First-principles data

With PBE0-D3(BJ), we obtain for the gas-phase reaction Zr(NMe2)3(O2CH) → Zr(NMe2)3 + O2CH a shortest Zr-O distance to the leaving ligand in the reactant of 2.275 Å, a r_max(Zr–O), leaving ligand, reactant of 2.334 Å, a cumulative Wiberg-Mayer bond order of the leaving ligand to the remaining fragment of 0.64, a net Bader charge on the leaving group in the reactant of -0.79 e and an electronic dissociation energy with fragments kept at their geometries in the reactant of 584 kJ/mol.